Computed values

r2SCAN on r2SCAN+rVV10 geometries gives the reaction Si-O + H2S → Si-SH + H-O of one molecule with one Si-O bond in PSG with a cation fraction P/(P + Si) of 1/9 (model Si$_{32}$P$_{4}$O$_{74}$) (attack on Si bonded to 4 O, cleaving one typical 1.62 Å bond to O that bridges 2 Si at 141°) (remark: the same calculation in r2SCAN+rVV10 missed its lab check on reaction energies; the glass is a bond-switching model; other bonds change too) a ΔE$_{r}$ with respect to the isolated gas molecule and the empty glass host (exothermic if < 0) of 1.92 eV.
rev-vdW-DF2 gives the transition state for diffusion of H into the Sc-terminated ScSi(010) surface (axes c < a < b, the most weakly bound atom of an adsorbed layer of 10.3 H atoms/nm² (6 per cell), with the others left on the surface, between its most stable site on the surface and that up to 2.15 Å deep) a maximum displacement of a substrate atom due to all H atoms in the supercell of 0.40 angstrom and a substrate deformation energy per supercell caused by all its H atoms of 1.32 eV.
harmonic transition-state theory on optB88-vdW//rev-vdW-DF2 gives the reaction Si2Cl6* → 2 SiCl3* on Si-terminated PtSi(011) (axes b < a < c) precovered with 15.8 Si per nm² (1.58 nm² cell) (remark: the same calculation in rev-vdW-DF2 missed its lab check on clean surfaces' barriers; the search may have missed a lower arrangement of the layer; DFT didn't follow the whole path; may be too fast, as any rise to the separated fragments isn't counted) a lg(k$_{fwd}$/s⁻¹) at 200 °C of 5.6, a lg(k$_{fwd}$/s⁻¹) at 300 °C of 6.8, a lg(k$_{fwd}$/s⁻¹) at 400 °C of 7.6 and a log10 of the reaction probability per gas-surface collision at 300 °C of -4.0.
r2SCAN gives an O atom (bonded to 2 Ga and 2 Zn; to 2 Ga and 1 Zn without the defect; 3.07 Å from the defect) at an O vacancy with one H 4.2 Å away (charge -1; as H on metal; the missing O was bonded to 1 In and 3 Zn; the metals nearest to the vacant site are Ga at 1.5 Å, In at 1.8 Å, Zn at 2.5 Å, Zn at 2.6 Å and Zn at 3.3 Å) in amorphous 1:1:4 indium-gallium-zinc oxide (remark: such values missed their lab check; a learned potential made the glass; metals trap two of the electrons, and in HSE06 such forms are almost never as stable as charge +1) a ¹⁷O quadrupolar coupling constant C_Q of -2.97 MHz and an asymmetry η$_{Q}$ of the quadrupole coupling tensor of 0.34.
PBE0-D3(BJ) on r2SCAN+rVV10 geometries predicts that the reaction Nb-O + HF → Nb-F + H-O of one molecule with one Nb-O bond in a-Nb$_{2}$O$_{5}$ (one bond chosen as representative, 1.9 Å long, coordination 6 O at the attacked Nb and 3 Nb at the leaving O, angles to the bond at that O 106° and 131°) (remark: a learned potential made the glass) has a theoretical gamma-point energy gap of the simulation cell before exposure to the molecule of 4.87 eV and a theoretical band gap E$_{g}$ of the simulation cell (Γ point, pre-reactive complex) of 4.88 eV.
DD-PBE0 on HSE06 geometries predicts that the complex formed by gallium-site calcium and oxygen-site chlorine in β-gallia (space group C2/m) (charge +1, spin 1/2, on the O site with 3 Ga at a mean 1.91 Å and the Ga site with 6 O at a mean 2.00 Å, about C1 symmetry, nucleus: Ga with 4 O at 1.83 to 1.87 Å, 4.32 Å from the atom with the most spin) has a ⁶⁹Ga nuclear quadrupole coupling eQV_zz/h of 15.6 MHz and a Voronoi atomic spin population ρ of 0.001 electrons.
HSE06 (partly with r2SCAN force constants) + T-matrix and Boltzmann transport gives H on P's site in zinc-blende BP (space group F-43m) (charge +2, H relaxed off the site, no free-carrier scattering, 1e20 defects/cm³, 300 K, relaxation-time approximation) (remark: the same calculation in r2SCAN missed its lab check on dopants that give free carriers; from a small supercell, whose images affect the defect strongly) a cut-off frequency below which phonon modes account for 50% of the lattice heat conduction of 2.8 THz and a phonon mean free path Λ corresponding to a normalized cumulative thermal conductivity of 50% of 720 nm.
PBE0-D3(BJ) on r2SCAN+rVV10 geometries gives the reaction Al-O + HBr → Al-Br + H-O of one molecule with one Al-O bond in amorphous Al2SiO5 (at one 1.81 Å bond picked as typical, with the attacked Al bonded to 4 O, and the leaving O to 3 Al at angles of 110° and 115° to the bond) (remark: a learned potential made the glass; the attacked bond doesn't fully break; the search may have missed a lower form) a theoretical E$_{g}$(Γ) of the product cell of 6.13 eV.
DD-PBE0 on HSE06 geometries predicts that silicon-site chromium in disilicon dinitride oxide (Si$_{2}$N$_{2}$O) (space group Cmc2$_{1}$) (charge +1, spin 1/2, about C1 symmetry, nucleus: Si with 1 O at 1.61 Å and 3 N at 1.71 to 1.75 Å, 3.12 Å from the atom with the most spin) (remark: the isotropic part lacks core polarization) has an isotropic hyperfine constant a(²⁹Si) of -21.3 MHz and a ²⁹Si dipolar hyperfine coupling T (A∥ = a$_{iso}$ + 2T) of -1.69 MHz.
harmonic transition-state theory on r2SCAN+rVV10//rev-vdW-DF2 predicts that SiH$_{3}$CH$_{3}$* → SiH$_{2}$CH$_{3}$* + H* on Ni/Si-terminated NiSi(111) with 5.2 preadsorbed CH$_{3}$ per nm² (1.16 nm² of surface per periodic cell) (remark: the same calculation in rev-vdW-DF2 missed its lab check on clean surfaces' barriers; any barrier to entering the layer is left out; DFT didn't follow the whole path) has a decadic logarithm of the reactive sticking coefficient at 300 °C in the absence of blocking by the layer of -5.8.
PBEsol ΔSCF on HSE06 geometries predicts that an O atom (bonded to 2 Si at 1.62 to 1.65 Å with an angle of 122°; 2.3 Å from the defect's centre; 3.0 Å into the amorphous SiO2 from the interface at the Si face (0001) of 4H-SiC) at a Si dangling bond (backed by three O) with added Cl (charge 0; 5.0 Å into the amorphous SiO2 from the interface at the Si face (0001) of 4H-SiC) in a stack of SiO$_{2}$ on the polar planes of SiC (4H polytype) (remark: atoms' shifts narrowly missed their lab check; one small model of the interface) has an O 1s core-level shift (CLS) referenced to the same atom in the defect-free cell of 0.21 eV, an O 1s initial-state shift referenced to the same atom without the defect of 0.23 eV and a core-hole screening contribution to the O 1s shift with respect to the same atom in the absence of the defect of -0.02 eV.
r2SCAN gives an additional N atom in a-Ta$_{50}$N$_{32}$O$_{18}$ (one structural model, bottleneck (highest saddle) of the easiest percolating pathway, distances to Ta: 2.01, 2.02, 2.10 Å, zero-point energy neglected) (remark: not checked against measurements; a cell of the glass isn't fully settled; the settled glass's own saddles weren't calculated, which makes the barrier unsure; exchange with the host's own atoms wasn't searched, and may be easier; for H in metallic glasses such barriers are mostly above the measured ones; a learned potential made the glass) a per-atom permeation barrier relative to gaseous N$_{2}$ of 0.13 eV.
rev-vdW-DF2 predicts that CH$_{3}$OH adsorbate on Ru(0001) predosed with 1.3 dmpd per square nanometre (1.59 nm² cell, dmpd: 2,4-dimethylpentadienyl) (remark: this method missed its lab check on clean surfaces) has an energy of adsorption (negative = exothermic) of -0.63 eV.
RPBE at r2SCAN's lattice gives the complex formed by silicon-site magnesium and carbon-site sulfur in 4H-silicon carbide (4H polytype, charge 0, C3v symmetry, local vibrational mode: the highest of 3, mostly of atoms other than the defect's Mg, 2-fold degenerate) (remark: may lie within the host's longitudinal optical band) an ω$_{harm}$ of 970 cm⁻¹.
r2SCAN+rVV10 gives a loss peak (mostly the rock of CH3 bonded to N) in the infrared difference spectrum (after less before, reacting groups only, field normal to the surface, 20 cm-1 line width) of the step (O)2Hf(NEtMe)2* + H2O → (O)2Hf(NEtMe)(OH)* + HNEtMe (earlier: Hf(NEtMe)4 binds at O-H and loses NEtMe as HNEtMe, then the grafted group loses NEtMe as HNEtMe to another O-H) on SiO$_{2}$ (amorphous, surface OH: 4.1 nm⁻²) (cell covering 1.5 square nanometres) (remark: not checked against measurements; one small patch, and a learned potential made the glass; the product may have lower forms) a loss of infrared intensity per cell, expressed as that of a single line of equal height of 31 km/mol.
harmonic transition-state theory on RPBE//rev-vdW-DF2 predicts that the reaction Ti(N(CH3)2)4* → Ti(N(CH3)2)3* + N(CH3)2* on Si-terminated C54-TiSi2(111) precovered with 8.8 Si per nm² (1.82 nm² of surface per periodic cell) (remark: the barrier may be far too high, as the path may not begin at the reactant's lowest pose; the search may have missed a lower arrangement of the layer) has a log10 of the reaction probability per gas-surface collision at 300 °C of -19.9.
rev-vdW-DF2 gives the reaction Hf(N(CH3)2)3(NH2)* + H* → Hf(N(CH3)2)2(NH2)* + HN(CH3)2* on Hf/N-terminated HfN(100) (remark: this method puts whole depositions too far uphill) a reaction energy at infinite separation of the adsorbed species of 1.11 eV.
r2SCAN+rVV10 predicts that polar orthorhombic (Pca21) ZrO2 with Na on 6.25% of the cation sites and compensating vacancies on 4.69% of the O sites (stress-free, one quasi-random Zr30Na2O61 cell) (remark: not checked against measurements) has a VRH bulk modulus of 193 GPa and a Hill-averaged shear modulus of 88 GPa.
ωB97M-V/SMD//B3LYP-D4 gives the second transition state in the aqueous oxidation of the Si-Ge bond of Si(GeH3)2(OH)-GeH3 (a cluster model of SiGe) by H2O2 with HF (3 further explicit waters, etchant at 1 mol/L, its parts already together, multistep oxidation; at this point: Ge-O forms, Si-Ge breaks, O-O breaks and 4 H transfers) (remark: a structure keeps a stray imaginary mode) a Si(central)–Ge(leaving) Wiberg index of 0.65, an intrinsic atomic orbital partial charge on the central silicon atom of 0.80 e and an intrinsic atomic orbital (IAO) charge of the departing germanium of 0.13 e.
r2SCAN on r2SCAN+rVV10 geometries predicts that a free-standing (010) film of 6 cation layers cut from polar orthorhombic (Pca21) ZrO2 (polar axis c, 2×1 cell, bare, doped with 1 Si for Zr per 54 Å² cell, dopants in the outermost cation layer) (remark: the same calculation in r2SCAN+rVV10 missed its lab check) has a segregation energy relative to the film center (negative = favorable) of -0.972 eV per Si.
rev-vdW-DF2 predicts that the reaction OOH* → O2* + H* on Pt(111) (remark: not checked against measurements) has a reaction energy at infinite separation of the adsorbed species of -0.03 eV.
HSE06 on r2SCAN geometries predicts that an O atom (bonded to 2 Ga and 1 Zn; 2.54 Å from the defect) at an O vacancy holding one H (charge -1; as H on metal; the missing O was bonded to 2 Ga and 1 Zn; nearest metals Ga at 1.3 Å, Ga at 1.7 Å, Zn at 2.1 Å, Ga at 3.0 Å and Ga at 3.5 Å) in amorphous 1:4:1 indium-gallium-zinc oxide (remark: such values missed their lab check; a learned potential made the glass; metals trap two of the electrons, and in HSE06 such forms are almost never as stable as charge +1; the sign means little, as η is near 1) has a ¹⁷O quadrupolar coupling constant C_Q of 5.50 MHz.
LAK on r2SCAN geometries gives a Ga atom (bonded to 4 O; 4.00 Å from the defect) at an O vacancy (charge 0; the missing O was bonded to 2 Ga and 1 Zn; nearest metals Ga at 1.3 Å, Zn at 1.8 Å, Ga at 2.4 Å, Ga at 2.9 Å and Zn at 3.5 Å) in gallium zinc oxide (amorphous, 5 Ga per 1 Zn) (remark: such values missed their lab check; a learned potential made the glass) a ⁷¹Ga quadrupole coupling constant (C_Q) of 23.1 MHz.
HSE06 predicts that the complex formed by germanium-site arsenic and a vacancy on the germanium sublattice in tetragonal germanium oxide (charge -2, spin 1/2, about C1 symmetry, nucleus: Ge with 6 O at 1.74 to 1.97 Å, 1.91 Å from the atom with the most spin) (remark: the isotropic part lacks core polarization) has a smallest-magnitude principal value of the ⁷³Ge hyperfine tensor of 9.75 MHz, an intermediate-magnitude principal value of the ⁷³Ge hyperfine tensor of 10.1 MHz and a principal ⁷³Ge HFCC of greatest magnitude of 10.9 MHz.